Relaxed structures from a DFT study of a C vacancy near the interface of SiO2 on 4H-SiC(11-20)

They can include metastable forms and reference structures, such as a clean host or a free molecule. Learned potentials proposed many of the starting structures, and made any amorphous part.

A periodic cell (C79H4O57Si106, charge +2), relaxed in r2SCAN:
246
Lattice="10.6618 0 0 0 10.0772 0 0.455 0.5969 26.1351" pbc="T T T"
C 8.108 2.109 0.516
Si 2.819 0.159 0.614
C 2.843 2.078 0.566
C 6.428 9.516 0.635
Si 8.128 0.21 0.716
Si 4.581 5.19 0.708
C 4.567 7.079 0.658
C 10.066 7.218 0.736
Si 6.358 7.62 0.66
Si 1.036 2.631 0.76
Si 6.337 2.722 0.762
C 0.946 4.526 0.762
C 6.345 4.594 0.806
Si 9.933 5.348 0.767
C 1.103 9.511 0.751
Si 1.193 7.665 0.871
Si 9.034 2.724 2.121
Si 5.461 0.143 2.167
Si 0.14 0.167 2.214
Si 3.713 2.664 2.17
C 3.698 4.546 2.229
C 7.286 7.101 2.218
Si 3.732 7.708 2.241
Si 9.061 7.765 2.225
C 3.688 9.612 2.191
C 9.03 9.652 2.227
C 0.134 2.05 2.254
C 5.474 2.031 2.254
C 9.04 4.614 2.254
Si 1.925 5.156 2.268
Si 7.262 5.217 2.294
C 1.998 7.025 2.356
Si 2.814 0.159 3.735
C 2.808 2.05 3.73
C 8.149 2.078 3.713
C 6.373 9.606 3.728
Si 8.142 0.186 3.75
Si 1.027 2.671 3.778
Si 6.367 2.673 3.77
C 1.03 4.551 3.801
C 6.363 4.562 3.804
Si 4.593 5.19 3.764
Si 9.924 5.203 3.787
C 4.627 7.089 3.767
C 9.929 7.104 3.777
Si 1.049 7.71 3.8
Si 6.393 7.722 3.755
C 1.042 9.599 3.756
Si 0.148 0.156 5.291
Si 5.48 0.154 5.276
C 0.144 2.045 5.314
C 5.48 2.046 5.311
Si 3.702 2.67 5.273
Si 9.033 2.681 5.275
C 3.702 4.559 5.305
C 9.033 4.566 5.32
Si 1.929 5.19 5.311
Si 7.258 5.195 5.319
C 1.936 7.085 5.325
C 7.266 7.091 5.308
Si 3.712 7.71 5.289
Si 9.036 7.721 5.302
C 3.705 9.599 5.286
C 9.029 9.611 5.298
Si 8.144 0.158 6.828
C 2.815 2.043 6.825
C 8.144 2.05 6.834
Si 1.036 2.669 6.836
Si 6.369 2.671 6.839
C 1.038 4.555 6.848
Si 4.596 5.188 6.831
Si 9.926 5.193 6.839
C 4.597 7.082 6.833
C 9.925 7.09 6.848
Si 1.04 7.71 6.829
Si 6.37 7.711 6.832
C 1.038 9.598 6.841
C 6.369 9.598 6.832
Si 2.815 10.227 6.818
C 6.37 4.559 6.86
C 0.146 2.043 8.389
C 5.483 2.043 8.393
Si 3.705 2.664 8.353
Si 9.035 2.671 8.368
C 3.708 4.552 8.379
C 9.037 4.557 8.383
Si 1.93 5.184 8.362
Si 7.264 5.189 8.38
C 1.924 7.08 8.358
C 7.258 7.084 8.386
Si 3.705 7.699 8.351
Si 9.025 7.711 8.369
C 3.708 9.588 8.373
C 9.031 9.6 8.383
Si 5.485 10.226 8.364
Si 10.805 10.232 8.366
C 2.813 2.027 9.898
C 8.152 2.045 9.934
Si 1.036 2.66 9.913
Si 6.378 2.668 9.921
C 1.039 4.543 9.905
C 6.388 4.554 9.937
Si 4.612 5.171 9.9
Si 9.926 5.186 9.9
C 4.614 7.066 9.891
C 9.896 7.084 9.924
Si 1.011 7.705 9.854
Si 6.378 7.704 9.914
C 1.03 9.596 9.925
C 6.377 9.593 9.923
Si 2.809 10.217 9.886
Si 8.154 10.229 9.914
C 1.921 7.066 11.321
Si 3.713 2.647 11.406
C 3.722 4.519 11.442
Si 1.953 5.169 11.398
Si 3.682 7.662 11.37
C 3.718 9.558 11.45
Si 5.486 10.232 11.436
C 5.487 2.043 11.483
C 10.807 2.046 11.501
Si 9.034 2.676 11.463
C 9.061 4.568 11.461
Si 7.272 5.187 11.468
C 7.217 7.087 11.518
Si 9.05 7.713 11.48
C 9.038 9.6 11.485
Si 10.818 10.23 11.461
C 2.797 1.979 12.916
Si 1.206 7.704 12.887
Si 2.815 10.219 12.903
C 8.127 2.046 13.038
Si 1.066 2.697 13.011
Si 6.367 2.679 13.033
C 1.134 4.58 12.993
C 6.407 4.568 13.039
Si 4.603 5.096 12.998
Si 10 5.217 12.956
C 4.33 6.971 13.001
C 10.041 7.103 13.026
Si 6.253 7.718 13.043
C 6.328 9.609 13.003
Si 8.14 10.222 13.012
C 1.1 9.576 13.055
C 2.821 7.035 13.9
Si 2.186 5.297 14.407
O 3.848 9.598 14.414
Si 3.605 2.53 14.451
Si 9.044 2.762 14.472
C 9.101 4.652 14.497
Si 7.312 5.304 14.527
C 7.245 7.177 14.539
Si 9.043 7.718 14.514
C 9.084 9.568 14.51
Si 5.541 10.245 14.537
Si 10.792 10.251 14.522
C 5.392 2.004 14.565
C 10.8 2.067 14.559
C 3.793 4.382 14.583
Si 3.497 8.067 15.183
H 8.597 9.949 15.418
H 2.939 1.962 15.642
O 1.116 5.525 15.62
O 6.192 9.519 15.829
O 0.508 2.569 15.908
O 5.537 2.638 15.88
O 6.432 5.012 15.879
Si 10.148 5.432 15.865
O 9.711 7.018 15.87
O 8.616 2.411 16.033
Si 5.019 4.222 16.012
O 4.757 7.479 15.993
Si 6.371 7.873 16.043
O 0.786 9.682 15.964
Si 1.658 8.488 16.519
Si 9.895 2.896 16.948
O 9.91 4.524 17.191
O 4.316 4.592 17.399
O 7.075 7.534 17.445
O 1.152 7.542 17.668
O 9.924 2.149 18.344
Si 4.436 4.378 19.002
Si 7.161 8.143 18.969
O 8.525 9.024 19.026
O 3.095 8.211 19.123
O 5.739 8.912 19.092
O 3.872 2.931 19.346
Si 1.518 7.872 19.256
O 5.988 4.484 19.401
O 0.535 9.111 19.534
O 3.827 0.449 19.609
O 7.79 2.672 19.835
O 3.569 5.485 19.782
Si 4.317 9.031 19.842
Si 9.337 2.257 19.86
Si 9.695 9.368 20.116
O 1.281 6.621 20.218
O 7.276 7.113 20.184
Si 3.278 1.778 20.283
O 1.67 1.909 20.286
O 9.52 0.82 20.534
Si 6.85 3.755 20.568
O 10.187 3.295 20.746
Si 2.435 5.7 20.925
Si 0.981 2.934 21.341
O 7.736 4.86 21.317
O 1.814 4.317 21.413
O 9.614 8.498 21.442
O 4.446 8.585 21.375
Si 7.217 6.348 21.617
O 5.868 3.123 21.651
O 3.693 1.813 21.834
O 5.688 6.38 22.143
O 3.074 6.489 22.174
Si 4.426 7.346 22.427
Si 5.015 2.209 22.661
O 0.981 2.248 22.807
O 8.151 6.949 22.782
Si 8.948 8.347 22.898
O 5.856 0.896 23.017
O 7.907 9.524 23.21
O 8.053 2.012 23.921
O 4.481 7.927 23.917
Si 7.151 0.659 23.959
O 4.597 2.99 23.995
O 10.039 3.748 24.046
O 10.143 8.283 23.98
Si 0.852 3.102 24.178
O 2.228 3.98 24.323
O 7.594 4.552 24.428
Si 8.637 3.286 24.739
Si 3.655 3.675 25.104
Si 3.988 8.359 25.386
Si 10.317 8.984 25.419
O 6.46 10.496 25.424
O 4.309 5.112 25.524
Si 7.78 5.787 25.496
O 7.464 7.414 25.463
O 0.986 9.953 25.525
O 3.886 9.995 25.475
O 9.16 10.115 25.53
O 0.758 2.434 25.65
H 6.013 2.887 25.738
O 9.39 5.646 25.667
O 2.498 7.742 25.686
H 1.927 5.52 26.026

A periodic cell (C79H4O57Si106), relaxed in r2SCAN:
246
Lattice="10.6618 0 0 0 10.0772 0 0.455 0.5969 26.1351" pbc="T T T"
C 8.108 2.108 0.521
Si 2.816 0.154 0.617
C 2.839 2.076 0.571
C 4.561 7.076 0.643
C 6.427 9.515 0.63
Si 8.127 0.208 0.72
Si 4.58 5.187 0.71
C 10.062 7.216 0.739
Si 6.353 7.62 0.661
Si 1.033 2.628 0.761
Si 6.337 2.721 0.767
C 0.943 4.524 0.77
C 6.345 4.593 0.811
Si 9.931 5.346 0.779
C 1.099 9.508 0.753
Si 1.189 7.663 0.878
Si 9.033 2.722 2.133
Si 5.46 0.141 2.17
Si 0.139 0.163 2.222
Si 3.71 2.662 2.177
C 3.697 4.545 2.231
C 7.282 7.1 2.219
Si 3.73 7.705 2.24
Si 9.059 7.763 2.233
C 3.686 9.61 2.191
C 9.027 9.65 2.231
C 0.133 2.047 2.255
C 5.473 2.03 2.256
C 9.038 4.612 2.262
Si 1.923 5.154 2.279
Si 7.26 5.216 2.304
C 1.995 7.024 2.361
Si 2.814 0.156 3.745
C 2.808 2.048 3.733
C 8.148 2.077 3.718
C 6.371 9.604 3.729
Si 8.142 0.183 3.762
Si 1.026 2.669 3.788
Si 6.366 2.671 3.781
C 1.03 4.55 3.808
C 6.363 4.561 3.809
Si 4.591 5.188 3.774
Si 9.923 5.201 3.801
C 4.624 7.088 3.766
C 9.927 7.103 3.781
Si 1.049 7.707 3.816
Si 6.392 7.72 3.765
C 1.041 9.597 3.761
Si 0.15 0.153 5.308
Si 5.481 0.152 5.288
C 0.145 2.043 5.319
C 5.481 2.045 5.314
Si 3.702 2.668 5.287
Si 9.034 2.679 5.291
C 3.703 4.558 5.309
C 9.034 4.565 5.326
Si 1.928 5.188 5.328
Si 7.257 5.193 5.333
C 1.934 7.084 5.337
C 7.265 7.09 5.311
Si 3.712 7.708 5.303
Si 9.037 7.719 5.318
C 3.705 9.598 5.289
C 9.03 9.61 5.303
C 2.816 2.042 6.83
C 8.146 2.049 6.839
Si 4.595 5.186 6.848
C 4.596 7.081 6.837
Si 6.37 7.708 6.849
C 1.038 9.598 6.849
C 6.37 9.597 6.834
Si 2.817 10.225 6.836
Si 8.147 10.232 6.847
Si 1.037 2.668 6.856
Si 6.369 2.669 6.854
C 1.04 4.555 6.858
C 6.371 4.558 6.864
Si 9.927 5.192 6.858
C 9.924 7.089 6.855
Si 1.041 7.709 6.862
C 0.15 2.043 8.398
C 5.485 2.041 8.395
Si 3.705 2.662 8.372
Si 9.038 2.669 8.387
C 3.71 4.551 8.382
C 9.04 4.556 8.389
Si 1.931 5.187 8.389
Si 7.266 5.188 8.397
C 1.922 7.083 8.388
C 7.258 7.083 8.39
Si 3.703 7.698 8.374
Si 9.03 7.708 8.394
C 3.709 9.588 8.377
C 9.035 9.598 8.389
Si 0.15 10.228 8.394
Si 5.487 10.223 8.381
C 2.816 2.024 9.902
C 8.155 2.042 9.936
Si 1.04 2.664 9.939
Si 6.38 2.665 9.936
C 1.047 4.549 9.918
C 6.39 4.552 9.939
Si 4.61 5.175 9.919
Si 9.934 5.188 9.92
C 4.603 7.068 9.898
C 9.9 7.083 9.933
Si 1.02 7.704 9.929
Si 6.372 7.699 9.935
C 1.034 9.597 9.937
C 6.381 9.591 9.924
Si 2.813 10.209 9.915
Si 8.162 10.222 9.938
Si 3.712 2.649 11.422
C 3.722 4.518 11.442
Si 1.953 5.205 11.432
C 1.896 7.09 11.42
Si 3.665 7.654 11.411
Si 5.486 10.223 11.449
C 5.489 2.04 11.482
C 10.814 2.05 11.506
Si 9.043 2.672 11.476
C 9.067 4.561 11.463
Si 7.281 5.189 11.478
C 7.219 7.085 11.513
Si 9.056 7.704 11.507
C 3.72 9.559 11.456
C 9.052 9.596 11.49
Si 10.844 10.223 11.504
C 2.803 1.986 12.919
Si 2.832 10.21 12.946
C 8.132 2.031 13.03
Si 1.074 2.711 13.028
Si 6.379 2.671 13.036
C 1.144 4.593 13.003
C 6.424 4.555 13.036
Si 4.626 5.096 12.993
Si 10.006 5.227 12.968
C 4.388 6.952 12.996
C 10.006 7.096 13.028
Si 6.241 7.702 13.047
C 6.34 9.602 12.996
Si 8.15 10.204 13.028
C 1.105 9.621 13.071
Si 1.219 7.733 13.169
C 2.995 7.045 13.909
Si 2.219 5.338 14.418
O 3.864 9.643 14.377
Si 3.615 2.533 14.451
Si 9.042 2.755 14.464
C 9.096 4.631 14.492
Si 7.325 5.31 14.527
C 7.244 7.178 14.535
Si 9.053 7.704 14.531
C 9.092 9.56 14.524
Si 5.519 10.236 14.52
C 5.403 2.001 14.553
C 10.79 2.088 14.554
C 3.814 4.38 14.575
Si 10.812 10.271 14.581
Si 3.417 8.089 15.324
H 8.591 9.938 15.425
H 2.948 1.975 15.644
O 1.111 5.417 15.63
O 6.196 9.528 15.812
O 0.486 2.598 15.908
O 5.557 2.635 15.871
O 6.455 5 15.884
Si 10.142 5.386 15.872
O 9.598 6.93 15.914
O 8.598 2.385 16.021
Si 5.038 4.219 15.988
O 4.773 7.475 16.02
Si 6.357 7.879 16.027
Si 1.251 8.262 15.99
O 0.802 9.871 16.038
Si 9.87 2.873 16.94
O 9.873 4.494 17.209
O 4.34 4.566 17.39
O 7.081 7.561 17.437
O 1.087 7.552 17.467
O 9.864 2.133 18.347
Si 7.15 8.178 18.943
Si 4.471 4.35 18.979
Si 1.519 7.856 18.986
O 3.123 8.133 19.022
O 8.526 9.037 19.041
O 5.741 8.973 19.074
O 3.94 2.891 19.341
O 6.022 4.454 19.39
O 0.563 9.078 19.463
O 3.713 10.485 19.561
O 3.612 5.44 19.783
Si 4.275 9.008 19.751
Si 9.332 2.223 19.873
O 7.774 2.608 19.941
O 1.287 6.597 19.991
Si 9.754 9.343 20.075
Si 3.269 1.76 20.247
O 7.231 7.141 20.169
O 1.673 1.982 20.262
O 9.589 0.792 20.538
Si 6.848 3.75 20.591
O 10.16 3.294 20.749
Si 2.4 5.748 20.811
Si 0.975 2.992 21.314
O 7.714 4.888 21.323
O 4.435 8.607 21.309
O 1.764 4.394 21.389
O 9.656 8.483 21.423
Si 7.175 6.377 21.593
O 5.843 3.174 21.694
O 3.705 1.77 21.8
O 5.646 6.403 22.134
O 3.007 6.561 22.075
Si 4.374 7.379 22.361
Si 5 2.198 22.646
O 1.003 2.3 22.786
O 8.114 6.984 22.76
Si 8.96 8.355 22.86
O 5.871 0.904 23.006
O 7.941 9.552 23.19
Si 7.163 0.664 23.947
O 8.06 2.02 23.929
O 4.414 7.94 23.873
O 4.555 2.938 24.001
O 10.13 8.274 23.978
O 10.039 3.761 24.053
Si 0.859 3.125 24.167
O 2.227 4.011 24.336
O 7.596 4.556 24.434
Si 8.641 3.293 24.746
Si 3.651 3.668 25.107
Si 3.973 8.355 25.362
Si 10.311 8.976 25.414
O 6.466 10.488 25.412
O 4.323 5.098 25.522
Si 7.778 5.789 25.502
O 7.462 7.414 25.465
O 0.981 9.947 25.526
O 3.879 9.992 25.474
O 9.16 10.113 25.534
O 0.767 2.44 25.635
H 6.017 2.887 25.738
O 9.388 5.646 25.677
O 2.488 7.738 25.69
H 1.924 5.519 26.035

A periodic cell (C79H4O57Si106), relaxed in r2SCAN:
246
Lattice="10.6618 0 0 0 10.0772 0 0.455 0.5969 26.1351" pbc="T T T"
C 8.101 2.114 0.523
Si 2.8 0.149 0.604
C 2.827 2.077 0.573
C 6.408 9.519 0.6
Si 8.108 0.212 0.704
Si 1.018 2.63 0.746
Si 4.566 5.196 0.734
C 4.541 7.079 0.664
C 10.037 7.222 0.737
Si 6.331 7.624 0.658
C 1.078 9.513 0.75
Si 6.327 2.722 0.771
C 0.923 4.528 0.776
C 6.329 4.594 0.818
Si 9.911 5.352 0.783
Si 1.163 7.668 0.883
Si 9.012 2.728 2.132
Si 5.436 0.149 2.155
Si 0.113 0.17 2.217
C 0.113 2.054 2.248
Si 3.688 2.666 2.181
C 3.673 4.551 2.249
C 7.254 7.108 2.225
Si 3.705 7.713 2.249
Si 9.031 7.771 2.23
C 3.661 9.616 2.194
C 8.998 9.658 2.229
C 5.453 2.037 2.262
C 9.016 4.62 2.271
Si 1.898 5.16 2.286
Si 7.237 5.223 2.309
C 1.966 7.032 2.374
Si 2.785 0.165 3.746
C 2.78 2.057 3.74
C 8.121 2.087 3.723
C 6.34 9.614 3.729
Si 8.111 0.193 3.759
Si 0.998 2.677 3.786
Si 6.337 2.68 3.785
C 1.001 4.559 3.819
C 6.334 4.571 3.819
Si 4.561 5.197 3.788
Si 9.894 5.211 3.808
C 4.592 7.098 3.783
C 9.896 7.114 3.79
Si 1.018 7.717 3.823
Si 6.361 7.73 3.768
C 1.01 9.607 3.765
Si 0.113 0.165 5.308
Si 5.445 0.164 5.29
C 0.111 2.056 5.323
C 5.446 2.057 5.322
Si 3.666 2.679 5.295
Si 8.998 2.69 5.295
C 3.668 4.57 5.326
C 8.999 4.578 5.339
Si 1.893 5.199 5.34
Si 7.222 5.205 5.342
C 7.23 7.103 5.323
Si 3.679 7.721 5.316
Si 9.002 7.732 5.322
C 3.668 9.61 5.3
C 8.992 9.623 5.31
C 1.9 7.096 5.356
Si 2.776 0.163 6.845
C 2.774 2.058 6.841
C 8.105 2.064 6.847
C 6.326 9.612 6.847
Si 8.103 0.17 6.852
Si 0.996 2.682 6.861
Si 6.326 2.682 6.863
C 1 4.571 6.876
C 6.331 4.572 6.878
Si 4.556 5.201 6.863
Si 9.886 5.206 6.87
C 4.558 7.097 6.86
C 9.887 7.104 6.87
Si 1.002 7.725 6.873
Si 6.334 7.724 6.856
C 0.995 9.612 6.858
C 5.435 2.058 8.407
C 10.762 2.062 8.406
Si 3.656 2.678 8.386
Si 8.986 2.685 8.397
C 3.666 4.569 8.403
C 8.996 4.574 8.406
Si 1.89 5.199 8.406
Si 7.219 5.203 8.411
C 1.889 7.097 8.413
C 7.218 7.099 8.404
Si 3.668 7.72 8.395
Si 8.99 7.727 8.402
C 3.655 9.608 8.397
C 8.982 9.616 8.405
Si 5.433 10.24 8.396
Si 10.76 10.247 8.395
C 2.759 2.051 9.919
C 8.091 2.061 9.944
Si 0.985 2.68 9.949
C 1 4.571 9.946
Si 4.559 5.193 9.941
Si 9.885 5.202 9.938
C 4.556 7.089 9.932
Si 0.988 7.734 9.926
Si 6.33 7.721 9.941
C 0.975 9.618 9.945
C 6.31 9.61 9.949
Si 2.762 10.236 9.943
Si 8.083 10.244 9.947
Si 6.314 2.679 9.955
C 6.335 4.569 9.954
C 9.88 7.103 9.951
C 5.416 2.056 11.498
C 10.74 2.075 11.511
Si 3.641 2.659 11.459
Si 8.963 2.683 11.49
C 3.674 4.552 11.478
C 9.008 4.575 11.478
Si 1.911 5.198 11.467
Si 7.224 5.194 11.495
C 1.897 7.097 11.466
C 7.22 7.096 11.492
Si 3.679 7.716 11.466
Si 8.984 7.741 11.481
C 3.64 9.596 11.492
C 8.952 9.623 11.505
Si 5.411 10.24 11.5
Si 10.731 10.253 11.481
C 2.704 2.002 12.938
Si 0.946 7.767 12.898
C 8.046 2.054 13.042
Si 0.999 2.727 13.041
C 1.07 4.638 13.038
Si 4.586 5.156 13.022
Si 9.924 5.229 12.989
C 4.564 7.041 12.976
Si 6.314 7.746 13.018
C 0.95 9.602 13.025
Si 6.277 2.655 13.075
C 6.357 4.556 13.054
C 9.898 7.113 13.051
C 6.244 9.626 13.064
Si 2.723 10.179 13.056
Si 8.046 10.233 13.08
C 10.693 2.111 14.533
Si 3.5 2.592 14.475
Si 8.956 2.777 14.467
C 9.035 4.659 14.511
Si 7.27 5.313 14.531
Si 2.058 5.38 14.52
Si 3.691 7.598 14.519
C 5.269 1.989 14.588
C 3.732 4.492 14.595
C 7.211 7.174 14.55
Si 8.97 7.741 14.601
C 3.475 9.43 14.622
C 9.023 9.588 14.573
Si 10.74 10.287 14.563
Si 5.26 10.151 14.666
H 8.51 9.962 15.47
H 2.8 2.145 15.687
O 1.013 5.396 15.751
O 4.681 7.205 15.796
O 0.381 2.617 15.884
O 5.467 2.666 15.869
O 6.431 4.989 15.892
Si 10.045 5.417 15.925
O 9.635 6.997 15.925
O 6.094 9.427 15.876
O 0.919 9.885 15.859
O 8.498 2.402 16.009
Si 4.989 4.25 16.016
Si 6.217 7.793 16.038
Si 2.455 9.566 16.385
Si 9.772 2.884 16.931
O 2.108 8.063 17.105
O 9.73 4.501 17.23
O 3.203 0.463 17.307
O 4.365 4.567 17.451
O 6.878 7.495 17.485
O 9.816 2.096 18.295
Si 1.99 7.903 18.726
Si 7.201 8.172 18.947
O 8.707 8.795 18.936
Si 4.653 4.162 18.986
O 4.262 2.631 19.23
O 3.539 8.033 19.233
O 5.99 9.23 19.195
O 6.221 4.312 19.328
O 0.75 8.857 19.252
O 1.633 6.474 19.466
Si 9.408 2.083 19.859
Si 4.555 9.059 19.941
Si 9.967 9.155 19.927
O 3.808 5.101 19.96
O 7.852 2.422 20.081
O 3.67 10.356 20.075
O 1.819 2.213 20.166
O 7.158 7.121 20.168
Si 3.374 1.804 20.272
O 9.815 0.624 20.359
Si 7.002 3.687 20.607
Si 2.508 5.755 20.643
O 10.187 3.202 20.704
Si 1.031 3.112 21.253
O 1.609 4.613 21.35
O 7.855 4.89 21.259
O 9.805 8.407 21.355
O 4.882 8.556 21.446
Si 7.205 6.332 21.581
O 3.724 2.111 21.828
O 6.002 3.245 21.774
O 3.068 6.688 21.86
O 5.705 6.231 22.217
Si 4.486 7.302 22.365
Si 5.067 2.31 22.671
O 1.056 2.395 22.722
O 8.137 7.025 22.708
Si 9.019 8.375 22.765
O 5.865 0.946 22.984
O 8.01 9.603 23.084
Si 7.176 0.658 23.89
O 8.067 2.02 23.934
O 4.391 7.814 23.904
O 10.136 8.295 23.947
O 10.042 3.77 24.046
O 4.639 2.992 24.065
Si 0.876 3.157 24.13
O 2.249 4.036 24.334
O 7.589 4.558 24.435
Si 8.644 3.299 24.738
Si 3.658 3.687 25.119
Si 3.954 8.321 25.362
Si 10.297 8.976 25.392
O 6.471 10.445 25.359
Si 7.759 5.79 25.503
O 7.438 7.414 25.467
O 0.966 9.947 25.524
O 3.864 9.964 25.472
O 9.148 10.111 25.526
O 0.78 2.453 25.599
O 4.298 5.123 25.557
O 9.368 5.647 25.684
O 2.462 7.728 25.708
H 6.016 2.863 25.751
H 1.904 5.529 26.043

A periodic cell (C79H4O57Si106, charge -2), relaxed in r2SCAN:
246
Lattice="10.6618 0 0 0 10.0772 0 0.455 0.5969 26.1351" pbc="T T T"
C 8.091 2.112 0.523
Si 2.794 0.144 0.609
C 2.818 2.075 0.572
C 6.399 9.515 0.603
Si 8.098 0.209 0.711
Si 1.007 2.625 0.745
Si 4.557 5.193 0.739
C 4.533 7.077 0.664
C 10.031 7.22 0.738
Si 6.323 7.621 0.662
Si 6.317 2.719 0.775
C 0.913 4.524 0.772
C 6.32 4.591 0.817
Si 9.902 5.349 0.787
C 1.072 9.51 0.753
Si 1.159 7.664 0.882
Si 9.002 2.723 2.138
Si 5.426 0.144 2.162
Si 0.105 0.165 2.223
C 0.103 2.049 2.242
Si 3.678 2.661 2.186
C 3.664 4.546 2.247
C 7.246 7.103 2.223
Si 9.024 7.766 2.236
C 3.652 9.612 2.193
C 8.99 9.654 2.229
C 5.443 2.032 2.26
C 9.006 4.615 2.268
Si 1.889 5.155 2.289
Si 7.227 5.218 2.314
Si 3.696 7.708 2.254
C 1.959 7.026 2.367
C 2.77 2.052 3.737
C 8.11 2.081 3.718
C 6.33 9.609 3.726
Si 2.775 0.159 3.754
Si 8.102 0.187 3.766
Si 0.987 2.671 3.79
Si 6.326 2.674 3.792
C 0.991 4.554 3.813
C 6.324 4.565 3.815
Si 4.551 5.191 3.795
Si 9.883 5.205 3.813
C 4.583 7.093 3.781
C 9.886 7.108 3.785
Si 1.009 7.711 3.825
Si 6.352 7.724 3.774
C 1 9.602 3.762
Si 0.103 0.159 5.317
Si 5.434 0.157 5.3
C 0.1 2.05 5.317
C 5.435 2.051 5.318
Si 3.655 2.673 5.304
Si 8.987 2.684 5.302
C 3.658 4.564 5.322
C 8.988 4.572 5.331
Si 1.882 5.193 5.345
Si 7.211 5.199 5.349
C 1.889 7.09 5.344
C 7.219 7.096 5.317
Si 3.667 7.714 5.325
Si 8.991 7.725 5.328
C 3.657 9.604 5.299
C 8.981 9.617 5.305
C 2.763 2.05 6.838
C 8.093 2.056 6.84
C 6.314 9.605 6.844
Si 8.092 0.162 6.861
Si 0.984 2.675 6.869
Si 6.314 2.675 6.872
C 0.989 4.563 6.865
C 6.32 4.565 6.871
Si 4.544 5.194 6.874
Si 9.876 5.199 6.874
C 4.546 7.09 6.858
C 9.875 7.097 6.858
Si 0.993 7.717 6.876
Si 6.321 7.716 6.865
C 0.984 9.606 6.853
Si 2.764 10.231 6.861
C 5.423 2.049 8.401
C 10.752 2.053 8.399
Si 3.643 2.671 8.399
Si 8.977 2.678 8.403
C 3.654 4.561 8.397
C 8.985 4.566 8.395
Si 1.878 5.197 8.411
Si 7.208 5.196 8.418
C 1.872 7.092 8.39
C 7.203 7.092 8.396
Si 3.647 7.709 8.413
Si 8.98 7.718 8.408
C 3.642 9.599 8.4
C 8.971 9.608 8.397
Si 5.418 10.231 8.409
Si 10.752 10.237 8.41
C 2.75 2.039 9.918
C 8.079 2.053 9.934
C 0.994 4.562 9.929
C 6.323 4.559 9.944
Si 9.88 5.198 9.939
C 4.534 7.081 9.937
C 9.865 7.095 9.931
Si 0.983 7.718 9.947
Si 6.303 7.71 9.949
C 0.964 9.609 9.94
C 6.296 9.601 9.944
Si 0.974 2.676 9.96
Si 6.304 2.671 9.963
Si 4.545 5.187 9.954
Si 2.747 10.221 9.97
Si 8.073 10.235 9.955
C 1.877 7.09 11.425
C 5.411 2.042 11.495
C 10.734 2.072 11.501
Si 3.631 2.65 11.473
Si 8.966 2.679 11.486
C 3.67 4.537 11.472
C 8.998 4.565 11.459
Si 1.9 5.207 11.473
Si 7.22 5.191 11.49
C 7.192 7.09 11.47
Si 3.642 7.689 11.511
Si 8.968 7.729 11.48
C 3.63 9.578 11.511
C 8.941 9.618 11.491
Si 5.395 10.224 11.513
Si 10.736 10.237 11.508
C 2.697 1.983 12.939
C 8.046 2.044 13.033
Si 1.007 2.761 13.043
C 6.367 4.547 13.041
C 1.076 4.658 13.031
Si 4.581 5.138 13.036
Si 9.938 5.24 12.968
C 4.544 7.027 13.02
C 9.841 7.109 12.981
Si 6.286 7.723 13.016
C 0.936 9.587 13.011
Si 6.277 2.646 13.078
Si 0.997 7.654 13.051
C 6.238 9.61 13.062
Si 2.7 10.14 13.097
Si 8.045 10.22 13.074
C 10.699 2.103 14.522
Si 3.503 2.606 14.458
Si 8.967 2.774 14.452
C 9.052 4.649 14.493
Si 7.291 5.305 14.519
Si 2.124 5.706 14.548
C 7.231 7.167 14.532
Si 8.991 7.725 14.536
Si 10.757 10.273 14.537
C 5.268 1.962 14.582
C 3.738 4.471 14.575
C 9.033 9.577 14.553
Si 3.694 7.472 14.694
C 3.478 9.381 14.688
Si 5.256 10.129 14.672
H 8.518 9.937 15.452
H 2.815 2.117 15.663
O 1.044 5.429 15.754
O 0.391 2.611 15.878
O 5.454 2.645 15.87
O 6.464 4.946 15.877
Si 10.089 5.427 15.886
O 9.64 6.998 15.884
O 4.815 7.217 15.921
O 6.164 9.456 15.873
O 0.914 9.898 15.866
O 8.505 2.406 16.003
Si 4.994 4.246 15.96
Si 6.317 7.823 16.035
Si 2.448 9.57 16.391
Si 9.785 2.904 16.901
O 2.084 8.052 17.123
O 9.754 4.516 17.207
O 3.115 0.402 17.446
O 4.406 4.571 17.427
O 7.017 7.542 17.482
O 9.816 2.122 18.285
Si 2.011 7.936 18.729
Si 4.679 4.173 18.948
Si 7.262 8.204 18.942
O 8.749 8.863 18.982
O 4.289 2.64 19.213
O 6.028 9.238 19.199
O 6.238 4.321 19.345
O 3.557 8.055 19.261
O 0.796 8.896 19.312
O 1.651 6.507 19.49
Si 9.438 2.119 19.843
O 3.832 5.107 19.936
Si 4.596 9.066 19.942
Si 10.014 9.211 19.956
O 7.88 2.433 20.106
O 1.838 2.209 20.157
O 7.21 7.148 20.17
O 3.753 10.379 20.167
Si 3.4 1.822 20.252
O 9.87 0.68 20.391
Si 7.025 3.699 20.613
Si 2.543 5.766 20.628
O 10.219 3.25 20.681
Si 1.058 3.126 21.234
O 1.654 4.617 21.347
O 7.886 4.902 21.257
O 4.937 8.543 21.445
O 9.83 8.459 21.384
Si 7.237 6.345 21.57
O 3.732 2.197 21.809
O 6.05 3.258 21.806
O 3.108 6.678 21.865
O 5.744 6.229 22.224
Si 4.521 7.299 22.363
Si 5.07 2.338 22.665
O 1.056 2.408 22.709
O 8.165 7.031 22.708
Si 9.024 8.393 22.772
O 5.844 0.957 22.986
O 7.993 9.604 23.095
Si 7.155 0.663 23.89
O 8.055 2.02 23.937
O 4.406 7.814 23.905
O 10.032 3.764 24.045
O 10.133 8.303 23.96
O 4.636 2.998 24.07
Si 0.872 3.159 24.121
O 2.243 4.039 24.332
O 7.584 4.556 24.436
Si 8.635 3.296 24.743
Si 3.65 3.688 25.122
Si 3.953 8.317 25.36
Si 10.289 8.978 25.405
O 6.459 10.446 25.36
Si 7.751 5.788 25.506
O 7.428 7.411 25.466
O 0.959 9.948 25.526
O 3.855 9.961 25.471
O 9.141 10.114 25.531
O 0.777 2.451 25.589
O 4.288 5.125 25.558
O 9.361 5.648 25.682
O 2.457 7.729 25.699
H 6.01 2.864 25.751
H 1.893 5.526 26.04
